1. amorphous InGaZnO4 of low density (5.53 g/cm³), nearest metal to an H on metal at an O vacancy holding one H (charge -1; with two electrons trapped on metals): HSE06 ΔSCF on r²SCAN geometries (remark: not checked against measurements; a learned potential made the glass; some sites may ionize in a larger cell; some sites aren't minima in HSE06; some sites include a lasting rearrangement of the glass; most sites are probably less stable than at charge +1) scatter (1σ) of the core-level Ga 2p binding-energy shift (over 14 sites where that is Ga) 0.38 eV